First-principles data

| compound | case | theory | remark | result |
|---|---|---|---|---|
| Hf(NEtMe)4 adsorbed on amorphous InGaZnO4 with 6.9 OH per nm² | coverage 0.43 per nm², intact | RPBE-D3//r2SCAN+rVV10 | not checked against measurements; one small patch, and a learned potential made the glass; the surface is metastable, as it has a lower form; at best metastable, as a reacted form is lower in r2SCAN+rVV10 | adsorption energy (negative if bound) -2.24 eV |
| alpha-quartz silica | point defect Sb_Si, charge 0, spin 1/2, about C1 symmetry, nucleus: Si with 4 O at 1.61 to 1.62 Å, 3.34 Å from the atom with the most spin | DD-PBE0 on HSE06 geometries | the isotropic part lacks core polarization | isotropic ²⁹Si hyperfine coupling a -12.4 MHz; axial ²⁹Si hyperfine coupling b (A∥ = a + 2b) -0.93 MHz |
| amorphous Si2N2O functionalized with NH2 at 1.7/nm², OH at 3.4/nm² and NH at 3.4/nm² | reaction O-H* + MoOCl4 → O-MoOCl3* + HCl, 1.18 nm² periodic slab model | r2SCAN+rVV10 | its edge-sharing tetrahedra may be unusually reactive; one patch of a glass that a learned potential made; the slab has a lower form | length of the new Mo-O bond in the product 1.84 Å |
| Al–Sc co-doped polar o-phase ZrO2 (Pca2_1) with Al on 3.12% and Sc on 3.12% of cation sites, compensated by vacancies on 1.56% of O sites | fully relaxed, one Zr30AlScO63 special quasirandom structure (SQS), single-domain, x_1 along the long axis and x_3 along P, with P referenced to fluorite | DFT (r2SCAN) | not checked against measurements | elastic constant C44 70 GPa; elastic constant C55 64 GPa; elastic constant C66 101 GPa |
| CHF3 at the β-Si3N4(0001) surface with F and NH densities of 6.0 and 6.0 per nm² | molecularly adsorbed at 0.67 per nm² | r2SCAN+rVV10 | - | net Bader charge on the adsorbate -0.01 e; vacuum level shift on adsorption 0.35 eV |
| gas-phase reaction SiH3Cl + NH3 → SiH2Cl(NH2) + H2 | - | ωB97M-V//PBE0-D3(BJ) | - | reaction enthalpy at 298 K -54.9 kJ/mol; Gibbs energy of reaction at 298 K and 1 bar -49 kJ/mol; Gibbs energy of reaction at 500 K and 1 bar -47 kJ/mol; Gibbs energy of reaction at 700 K and 1 bar -45 kJ/mol |
| amorphous indium gallium zinc oxide (In:Ga:Zn = 3:2:1 in atomic ratio) with interstitial oxygen | site hosting a peroxide anion at net defect charge 0, cation–O distances 1.86 Å (Ga) and 2.18 Å (In) for one atom, 2.16 Å (Ga) and 2.17 Å (In) for the other | hybrid DFT (HSE06) | a learned potential made the glass; not checked against measurements, and a related check on crystals missed; a single hole may be bound too weakly; one site in one model; includes a lasting rearrangement of the glass | transition level below conduction band (0/-1) 0.17 eV; transition level below conduction band (-1/-2) 0.96 eV; transition level above valence band (0/-1) 2.21 eV; transition level above valence band (-1/-2) 1.43 eV |
| monoclinic (P21/c) Hf0.5Zr0.5O2 with Te on 3.12% of the cation sites | stress-free, one quasi-random Zr16Hf15TeO64 cell | r2SCAN+rVV10 | not checked against measurements | Hill bulk modulus 185 GPa; Hill shear modulus 96 GPa |
| outward diffusion of H at the Al-terminated γ-TiAl(110) surface | indices of the four-atom cell, 1.5 H atoms/nm², from its most stable site 2.15 to 4.3 Å deep to that up to 2.15 Å deep | rev-vdW-DF2 | not checked against measurements | overall barrier (without zero-point energy) 0.17 eV; zero-point correction to the barrier -0.04 eV; rate prefactor (300 °C) 1.1e+13 s⁻¹ |
| amorphous AlF3 | reaction Al(acac)* + F* + Sn(acac)2(g) → Al(acac)2* + SnF(acac)(g) at a top Al atom (originally bonded to 5 F), 1.39 nm² cell | HSE06-D3(BJ)//r2SCAN+rVV10 | not checked against measurements; crowded by its periodic images; one site of one small amorphous model | reaction energy of the ligand's uptake -0.92 eV |
| amorphous oxide with a metal composition of In:Ga:Zn = 1:3:2 | Ga atom (bonded to 4 O; 3.22 Å from the defect) at an O vacancy (charge 0; the missing O was bonded to 2 In and 1 Ga; nearest metals In at 1.6 Å, Ga at 1.9 Å, In at 2.0 Å, Ga at 3.2 Å and Ga at 3.2 Å) | LAK on r2SCAN geometries | such values missed their lab check; a learned potential made the glass | quadrupole coupling C_Q of ⁷¹Ga 22.9 MHz |
| SiOCN (amorphous, 11 at% H, model formula Si40O40N18C10H14) | reaction Si-C + HF → Si-F + H-C of one molecule with one Si-C bond, attack on Si bonded to 3 O and 1 C, cleaving one 1.98 Å bond to C that carries 2 H and 2 Si, at 101°, 102° and 140° to that bond, site chosen for low product energy | r2SCAN+rVV10 | barely checked against measurements; the glass is a bond-switching model; probably about 0.2 eV too low, to judge by coupled cluster on molecules | transition-state energy (relative to the free gas and the empty glass) 0.77 eV; activation barrier (from the molecule's lowest state beside the bond) 1.29 eV |